At the LAK level, In₆N₂As₃Sb in P3m1 shows a V/N of 26.2 Å^3/atom.
According to PBE+D3(BJ), ilmenite-type cadmium metastannate has a total-energy difference E − E_Cm of -116.4 meV atom⁻¹.
According to DFT-LDA, Ag2SiTeO6 in R3 (+3.6% biaxial strain in the (0001) plane, other dimensions held) has an average in-plane stress (tensile positive) of 11.92 GPa.
At the PBE+D3(BJ) level, In₂SeS in P6̄m2 shows a B_0 of 30 GPa.
According to DFT (PBEsol), GeV₇C₇Sn in P3m1 has a V/N of 12.3 Å^3/atom.
According to DFT (PBEsol), magnesium diselenite in C2/c (+2.4% [001] uniaxial strain, lateral dimensions fixed) has a nearest-neighbor distance averaged over all atoms of 1.757 Å, a shortest Mg nearest-neighbour distance of 2.081 Å and a longest Mg bond length in the first coordination shell of 2.130 Å.
At the DFT (PBE) level, Hf₂TiC₃ in P3̄m1 shows an elastic stiffness c33 of 461.6 GPa, an elastic stiffness c44 of 184.3 GPa, a direction-averaged ω_p of 3.555 eV, an in-plane Drude plasma frequency of 3.512 eV, a free-carrier plasma energy in the c direction of 3.640 eV and a ρ_0λ averaged over transport directions of 25.71 10⁻¹⁶ Ω m².
According to AM05, CsCl-type TaMo (remark: doubtful) has a mean Fermi velocity ⟨v_F⟩ of 7.938 10⁵ m/s.
At the DFT (PBEsol) level, hafnium titanate in Pmc2₁ (-0.75% biaxial strain parallel to (100)) shows a V/N of 18.1 Å^3/atom.
According to MACE-MPA-0 (machine-learned potential), Zr3Sc in Pm-3m (on the lattice of CeZr3) has a B_0 of 59 GPa.
At the r2SCAN meta-GGA level, SnGe in P6₃mc shows a V/N of 28.7 Å^3/atom.
According to r2SCAN+rVV10, NbSeTe in P6̄m2 (ordered P6̄m2 structure with 30% unlike-atom pairs) (remark: doubtful) has a mean density of states in a window of roughly ±0.4 eV centred on E_F of 0.789 states/eV per atom.
At the MACE-MPA-0 (machine-learned potential) level, Fe₂Co₃PdNi₂ in Pmm2 ([001], [010] shear strain component = +3.6%) shows an E(ε) − E(0) of 5.586 meV atom⁻¹ and a shear stress component of 4.173 GPa.
According to r2SCAN meta-GGA, CsRbPtI₆ in F4̄3m (remark: doubtful: it includes the strain energy of another functional's geometry) has an enthalpy of formation of -1.10 eV/atom.
According to DFT (PBE), MgIrP₂ in R3m has a V/N of 21.0 Å^3/atom.
According to DFT (PBEsol), KBr₂Cl in P4/mmm has a V/N of 38.2 Å^3/atom.
At the DFT (PBEsol) level, Ti2CN in P4/mmm (+3% biaxial strain in the (001) plane, other dimensions held) shows a total density of states (TDOS) at E_F of 0.342 states/eV per atom, a mean Fermi velocity ⟨v_F⟩ of 5.727 10⁵ m/s, an E(ε) − E(0) of 35.27 meV atom⁻¹ and an average in-plane stress (tensile positive) of 18.19 GPa.
At the MS2 level, SnGe₂SiO₈ in C2/m shows a harmonic average of the effective mass of holes over crystal directions of 1.397 m0.
At the PBE+U level, CdZnO₂ in P3m1 shows a V/N of 14.3 Å^3/atom.
At the DFT (PBE) level, In₂PSb in P3m1 (uniaxial strain ε = +1.5% along [0001]) shows a lowest optical phonon frequency at Γ (imaginary shown as negative) of 38.96 cm-1.
According to SevenNet-l3i5 (machine-learned potential), LuYZrTa in Pmm2 has an enthalpy of formation of 0.25 eV/atom.
According to MACE-MPA-0+D3(BJ) (machine-learned potential), Pb3SnTi2O9 in P4/mmm has a lowest optical phonon frequency at Γ (imaginary shown as negative) of -159.4 cm-1.
According to DFT (PBEsol), InGaAlP3 in Imm2 has a low-frequency dielectric constant of 12.5.
According to PBEsol+U, Cd2Mn3O8 in C2/m (-1.5% biaxial strain in the (010) plane) has a maximum spin magnetic moment on a single atom of 2.890 Bohr magnetons.
According to rev-vdW-DF2, TiPt₂Se₆ in P3̄m1 has a mean density of states in a window of roughly ±0.2 eV centred on E_F of 0.239 states/eV per atom.
According to PET-MAD-S 1.6 (machine-learned potential), CuPt-ordered GaAlAs₂ has a V/N of 22.9 Å^3/atom.
At the DFT (PBE) level, Zn3STe2 in I-4m2 shows an elastic stiffness c33 of 69.09 GPa, an elastic stiffness c44 of 32.27 GPa, a VRH Poisson's ratio of 0.289, an isotropic aggregate V_P of 4.031 km s⁻¹, a S-wave velocity of the polycrystalline material of 2.196 km s⁻¹ and a Debye characteristic temperature from elastic data of 245.6 K.
According to DFT (PBE), spinel cadmium thioaluminate has an enthalpy of formation of -0.95 eV/atom.
At the PET-OMat-S (machine-learned potential) level, Cd2BiAsS6 in P-31m shows an arithmetic mean of the Voigt and Reuss shear moduli of 13.85 GPa and a Young's modulus (Voigt–Reuss–Hill average) of 37.37 GPa.
According to GFN1-xTB (tight binding), AgCuCl₂ in P3m1 (under 4 GPa pressure) has a lowest optical phonon frequency at Γ (imaginary shown as negative) of 28.63 cm-1.
Measurements on Mn3Ga (I4/mmm) find a saturation moment per atom of 0.25 μB (tetragonal D0_22, approximate value). At the r2SCAN meta-GGA level, D022 Mn3Ga in I4/mmm shows a magnetization M of 0.47 μ_B/atom.
Experiment gives unstrained PbZrO3 (Pbam) a density of 8.3 g/cm³. At the r2SCAN meta-GGA level, PZO in Cmcm (uniaxial strain ε = +0.8% along [100]) shows an a of 8.275 Å, a b of 8.299 Å, a lattice constant c of 8.292 Å, a volumetric mass density of 8.082 g/cc, a nearest-neighbor distance averaged over all atoms of 2.194 Å and a shortest Pb nearest-neighbour distance of 2.493 Å.